r2SCAN+rVV10 predicts that Y₃NTe₃ in Pnma, no. 62 has a field gradient Vzz (N) of -1.37 ×10²¹ V/m², a field gradient's asymmetry (N) of 0.45, a quadrupole coupling size (N) of 0.677 MHz and a highest NQR line (N) of 0.583 MHz.
DFT-r2SCAN predicts that SrIn₄ in Cmcm, no. 63 has a mean Bader basin volume (Sr) of 20.4 Å³ and a mean Bader basin volume (In) of 30.4 Å³.
r2SCAN+rVV10 gives Sr₈As₂N₃ in C2/m, no. 12 a volume of 28.9 Å³/atom.
DFT-r2SCAN gives Sc₄Ni₂PtAu in R3̄m, no. 166 a mean Bader basin volume (Sc) of 10.7 Å³, a mean Bader basin volume (Ni) of 19.8 Å³, a mean Bader basin volume (Pt) of 27.6 Å³ and a mean Bader basin volume (Au) of 27.7 Å³.
r2SCAN+rVV10 gives TlNiNpSe₃ in P2₁/m, no. 11 a sizes of spin moments (with spin-orbit coupling, Ni) of 1.07 μB, a sizes of spin moments (with spin-orbit coupling, Np) of 3.22 μB and a sizes of spin moments (with spin-orbit coupling, Se) of 0.11 μB.
DFT-r2SCAN gives Y₄Ni₃Ru in P4/mmm, no. 123 a volume of 19.2 Å³/atom.
r2SCAN+rVV10 predicts that Ra(OH)₂·H₂O in Pmc2₁, no. 26 has a volume of 11.0 Å³/atom.
DFT-r2SCAN gives PdPt14Ge in Cmmm a nearest neighbours (Pt–Pt) of 2.68 Å, a nearest neighbours (Pt–Ge) of 2.69 Å and a nearest neighbours (Pd–Pt) of 2.71 Å.